DFT results

Formula; Space group; System; Functional; Remark; Result
amorphous SiOₓ with x = 1.75 (modelled as Si40O70); -; one triplet O2 molecule, at one cell's lowest site, centred 2.97 Å from the nearest atom of the undisturbed glass, closest contact O to O 3.02 Å; rev-vdW-DF2 on r²SCAN+rVV10 geometries; "not checked against measurements; the glass is a bond-switching model; the search can miss sites where the gas takes an electron or reacts"; binding energy of the dissolved species in the host (free gas as zero, negative if bound) -0.24 eV
InF3(01-12) facet; -; ligand transfer F* + Zn(CH3)2 → CH3* + ZnF(CH3), which hands CH3 to a top In atom (originally bonded to 6 F), cell area 1.17 nm²; r²SCAN+rVV10; the saddle may be that of another motion; "ΔE_ZPE for the barrier measured from the adsorbed state 0.00 eV; ΔZPE of the transition state relative to the separated reactants 0.00 eV"
NiAl; Pm-3m; rearranged defect that began as H on Al's site; r²SCAN + defect scattering theory; "not checked against measurements; a host atom left its site as it relaxed; another form has nearly the same energy"; specific residual resistivity (dilute limit) 8.53 μΩ cm per at.%
GeS2 in non-crystalline form; -; reaction Ge-S + H2 → Ge-H + H-S of one molecule with one Ge-S bond, lowest-lying among such bonds considered; r²SCAN+rVV10; "barely checked against measurements; a learned potential made the glass; probably about 0.2 eV too low, to judge by coupled cluster on molecules; a higher saddle may lie on the way"; barrier height ΔE‡ relative to the infinitely separated molecule and glass 0.58 eV